1. gallium(III) nitride, interstitial Al, charge +1: PBEsol (remark: rough, as an atom is too loosely held to be harmonic) stretching force constant between Al and N (the 3 nearest N) 7.7 eV/Å², stretching force constant between Al and N (the 4th nearest N) 3.1 eV/Å², stretching force constant between Al and Ga (the nearest Ga) 14.1 eV/Å²